Calculated properties

| compound | space group | theory | θ_D^el [K] |
|---|---|---|---|
| triclinic Cu2Mo2O7 | P-1, triclinic | PBE0-1/3 | 257.3 |
| orthorhombic In3GaAs2Sb2 | Pmm2, orthorhombic | PET-OMat-S (machine-learned potential) | 213.9 |
| monoclinic BaC2 | C2/c, monoclinic | r²SCAN | 180.2 |
| Ce2GaAl4Si | Amm2 | GGA-PBEsol | 386.7 |
| monoclinic Sc3Au2Zn2Sn2 | Cm, monoclinic | GGA-PBEsol | 281.0 |
| RbBe4As3 | P4/mmm | BEEF-vdW | 351.6 |
| RhAgRu6 | P2/m | GGA-PBEsol | 494.9 |
| tetragonal RbMg4Bi3 | P4/mmm, tetragonal | GGA-PBEsol | 158.3 |
| tetragonal TiRuCu | I4mm, tetragonal | GGA-PBEsol | 395.3 |
| orthorhombic SrCa3Rh2Ag2N2 | Fmmm, orthorhombic | HSE12s | 330.5 |
| orthorhombic InAl5P6 | C222, orthorhombic | PET-MAD-S 1.6+D3(BJ) (machine-learned potential) | 468.8 |
| Pb4SnSeTe4 | I4/mmm | GGA-PBEsol | 194.1 |